MnP-type chromium phosphide, (100) surface, 7.9 Å thin film by optB88-vdW (remark: doubtful) -> calculated band gap 0.00 eV
monoclinic WMo (C2/m), (100) surface, 8.9 Å thin film by MACE-MPA-0 (machine-learned potential) -> E$_{surf}$ 3.03 J m⁻²
demicheleite-(I) (bismuth sulfoiodide), substitutional selenium impurity at the iodine site (SeI), substitution level 1/8 by r²SCAN+D3(BJ) -> unit-cell edge length a 8.574 Å, cell length b 4.169 Å, unit-cell edge length c 10.28 Å, average of the 2 shortest interatomic distances from the doping site 2.932 Å, ΔV$_{atom}$/V$_{atom}$ -1.540 %
Al2AsSb (R3m), (11-20) surface, 10.6 Å film by PBEsol -> valence band maximum below the vacuum level 5.01 eV
rhombohedral BP (boron phosphide) (R$\bar{3}$m), substitutional germanium impurity at the phosphorus site (GeP), with 12.5% germanium by PW91 -> calculated widest band gap in the vicinity of the Fermi level 0.386 eV, calculated highest occupied to lowest unoccupied eigenvalue gap 0.000 eV; vs expt.: undoped BP (phase not stated): band gap 2.1 eV (indirect, approximate)
rhombohedral SnBiInTe$_{4}$ (R3m) by r2SCAN (remark: doubtful: it includes the strain energy of another functional's geometry) -> heat of formation -0.30 eV per atom
triclinic Li$_{9}$Al$_{4}$ (P$\bar{1}$), substitutional gallium impurity at the aluminum site (GaAl) (site 1 of 2), substitution level 1/8 by SevenNet-0 (machine-learned potential) -> ΔE$_{sub}$ -0.38 eV
GaAlNAs (P3m1), (11-20) surface, 5.4 Å film by PBE -> E$_{vac}$ − E$_{CBM}$ 4.44 eV